{"formula": "step from cyclo[C(C(CH₂)₂)CH(O)CHC(C)CHCH]* and O* (initial state) to cyclo[C(C(CH)(CH₂))CH(O)CHC(C)CHCH]* and OH* (final state) on the Ru(0001) facet", "xc": "r2SCAN+rVV10//rev-vdW-DF2", "remark": "not checked against measurements", "reaction energy (each species adsorbed separately) [eV]": 1.04}
{"formula": "bond-breaking step that turns adsorbed AlH₂Cl into adsorbed AlH₂ plus chlorine adatom on Al/Co-terminated CoAl(110)", "xc": "optB88-vdW//rev-vdW-DF2", "remark": "this method puts whole depositions too far uphill", "reaction energy (each species adsorbed separately) [eV]": 0.49}
{"formula": "SiOCH, modeled as methylated amorphous SiO₂ with 2.8 Si-CH₃ and 1.4 OH per nm²", "case": "reaction RuCpEt(CO)2 → Ru(C5H5)Et(CO)* + CO (RuCpEt(CO)2 = dicarbonyl(cyclopentadienyl)(ethyl)ruthenium) at a full inhibitor layer of acetic acid (bound by AcOH + OH* → C2H3O2* + H2O; 0.7 per nm²), A = 1.45 nm² per cell", "xc": "r2SCAN+rVV10", "remark": "not checked against measurements; one patch of a glass that a learned potential made; the slab may have a lower form", "reaction energy (from the separated reactants to the adsorbed products) [eV]": 1.48, "reaction energy (from the separated reactants to the separated products) [eV]": 1.72}
{"formula": "Si(100)-(2×1):H with one H per dimer atom", "case": "reaction Si-H* + Hacac → Si-acac* + H2 (Hacac = acetylacetone (enol)), A = 1.18 nm² per cell", "xc": "ωB97M-V//r2SCAN+rVV10", "remark": "not checked against measurements", "reaction energy (from the separated reactants to the adsorbed products) [eV]": -0.50, "reaction energy (from the separated reactants to the separated products) [eV]": -0.39, "desorption energy of the gaseous product [eV]": 0.11}
{"formula": "formation of Hacac* and Ir(acac)* from Ir(acac)2* and H* on Ir(211)", "case": "Hacac: acetylacetone (enol), acac: acetylacetonate", "xc": "rev-vdW-DF2", "remark": "this method puts whole depositions too far uphill", "reaction energy (each species adsorbed separately) [eV]": 0.15}
{"formula": "elementary step CH₃F* + * → CH₃* + F* on Cu(111)", "xc": "RPBE//rev-vdW-DF2", "remark": "not checked against measurements", "reaction energy (each species adsorbed separately) [eV]": 0.17}
{"formula": "splitting of CH₃CCHCC* into co-products CH₃CCH* and C2* on the (321) face of molybdenum", "xc": "rev-vdW-DF2", "remark": "not checked against measurements", "reaction energy (each species adsorbed separately) [eV]": -0.62}
{"formula": "elementary step AlF₂* + * → AlF* + F* on Rh(211)", "xc": "r2SCAN+rVV10//rev-vdW-DF2", "remark": "this method puts whole depositions too far uphill; the slab's lower magnetic state isn't used", "reaction energy (each species adsorbed separately) [eV]": 0.25}
{"formula": "α-AlF3(01-12) at its sixfold site", "case": "ligand transfer F* + Si(CH3)4 → CH3* + SiF(CH3)3, which hands CH3 to a top Al atom (originally bonded to 6 F), 1.92 nm² cell", "xc": "HSE06-D3(BJ)//r2SCAN+rVV10", "remark": "not checked against measurements; the product has a lower form", "reaction energy (from the separated reactants to the separated products) [eV]": 1.79, "desorption energy of the gaseous product [eV]": 1.47}
{"formula": "the reaction SiH3Cl* → SiH2Cl* + H* on Si/Ti-terminated C54-TiSi2(131) (axes a < b < c)", "xc": "RPBE//rev-vdW-DF2", "remark": "not checked against measurements", "reaction energy (each species adsorbed separately) [eV]": -0.37}
{"formula": "surface reaction MoOCl₄(ads) + H(ads) → MoOCl₃(ads) + HCl(ads) on Mo/N-terminated β-Mo₂N(001)", "xc": "r2SCAN+rVV10//rev-vdW-DF2", "remark": "this method puts whole depositions too far uphill", "reaction energy (each species adsorbed separately) [eV]": 1.09}
{"formula": "the reaction TaHCp2* → TaCp2* + H* on Si-terminated TaSi2(10-12)", "xc": "RPBE//rev-vdW-DF2", "remark": "this method puts whole depositions too far uphill", "reaction energy (each species adsorbed separately) [eV]": 0.34}
{"formula": "NH₂/NH-terminated amorphous Si₃N₄ (4.3 NH₂/nm², 4.3 NH/nm²)", "case": "reaction N-H* + Ta(NMe2)5 → N-Ta(NMe2)4* + HNMe2 (Ta(NMe2)5 = pentakis(dimethylamido)tantalum), A = 1.16 nm² per cell", "xc": "rev-vdW-DF2//r2SCAN+rVV10", "remark": "not checked against measurements; its edge-sharing tetrahedra may be unusually reactive; one patch of a glass that a learned potential made; the slab has a lower form", "reaction energy (from the separated reactants to the adsorbed products) [eV]": -0.93, "reaction energy (from the separated reactants to the separated products) [eV]": -0.40, "reaction energy (from the separated reactants to the separated products, with the surface annealed) [eV]": -0.58, "desorption energy of the gaseous product [eV]": 0.53}
{"formula": "fully H-covered 4H-SiC(0001) with one adatom on each top Si site", "case": "reaction Si-H* + MoO2Cl2 → Si-MoO2Cl* + HCl, A = 0.98 nm² per cell", "xc": "rev-vdW-DF2//r2SCAN+rVV10", "remark": "not checked against measurements; on the hexagonally stacked one of this polytype's two terraces", "reaction energy (from the separated reactants to the adsorbed products) [eV]": 1.05, "reaction energy (from the separated reactants to the separated products) [eV]": 1.26, "desorption energy of the gaseous product [eV]": 0.22}
{"formula": "reaction OH* → H* + O* on N-terminated ε-TaN(10-11)", "xc": "RPBE//rev-vdW-DF2", "remark": "not checked against measurements", "reaction energy (each species adsorbed separately) [eV]": -1.08}
{"formula": "clean tungsten (110) surface", "case": "reaction Hf(MeCp)2Me(OMe) → Hf(MeCp)2(OMe)* + Me* (Hf(MeCp)2Me(OMe) = methoxo(methyl)bis(methylcyclopentadienyl)hafnium) at a full inhibitor layer of bis(dimethylamino)dimethylsilane (bound by SiMe2(NMe2)2 → SiC4H12N* + C2H6N*; 1.3 per nm²), A = 1.48 nm² per cell", "xc": "optB88-vdW//r2SCAN+rVV10", "remark": "not checked against measurements; a product has no bond to the surface, and might desorb; the inhibitors move aside, over an unknown barrier", "reaction energy (from the separated reactants to the adsorbed products) [eV]": 0.52}
{"formula": "bare TiN(100)", "case": "reaction MeSH → CH3S* + H* (by C-H scission, with the H going to the surface's N; MeSH = methanethiol), 1.16 nm² cell", "xc": "RPBE//r2SCAN+rVV10", "remark": "not checked against measurements", "reaction energy (from the separated reactants to the adsorbed products) [eV]": 1.19}
{"formula": "CH₃Cl(a) → CH₃(a) + Cl(a) on the Si-terminated (112) face of the tetragonal polymorph of MoSi₂", "xc": "r2SCAN+rVV10//rev-vdW-DF2", "remark": "not checked against measurements", "reaction energy (each species adsorbed separately) [eV]": -2.60}
{"formula": "H-terminated Si(001)-(2×1) with nonrebonded SB steps", "case": "reaction H* + H* → H2(g) (recombinative desorption) at two neighbouring atoms of a step's edge (Ge-H and Ge-H), A = 4.73 nm² per surface cell", "xc": "HSE06-D3(BJ)//r2SCAN+rVV10", "remark": "not checked against measurements; a state with two lone dangling bonds may have a lower, spin-polarized form", "reaction energy (to the adsorbed products, before desorption) [eV]": 1.86}
{"formula": "CHNH₂* dissociation to CHNH* + H* over the Ru/Si-terminated CsCl-type RuSi(110) slab", "xc": "RPBE//rev-vdW-DF2", "remark": "not checked against measurements", "reaction energy (each species adsorbed separately) [eV]": 0.32}
{"formula": "the reaction PH2* → PH* + H* on Ni-terminated δ-Ni2Si(100) (axes b < a < c)", "xc": "optB88-vdW//rev-vdW-DF2", "remark": "not checked against measurements", "reaction energy (each species adsorbed separately) [eV]": 0.22}